Calculated properties

compound & space group & system & method & remark & low-frequency dielectric constant \\
\hline
ordered YAl$_{0.5}$Ga$_{0.5}$N$_2$ & C2/m, No. 12 & - & PBEsol & - & 40.0 \\
ordered In$_{0.2}$Al$_{0.8}$Sb$_{0.8}$As$_{0.2}$ & Cm, No. 8 & - & PBEsol & doubtful & 14.4 \\
ordered Mg$_{0.2}$Zn$_{0.8}$S$_{0.8}$Se$_{0.2}$ & R3m, No. 160 & - & PBEsol & - & 8.8 \\
LiHg$_2$AlSe$_4$ & I$\bar{4}$, No. 82 & biaxially strained by +1% in the (110) plane & r²SCAN & doubtful & 14.5 \\